Calculated properties

ZnSnAsP (Cc); MACE-MPA-0+D3(BJ) (machine-learned potential); heat of formation -0.16 eV/atom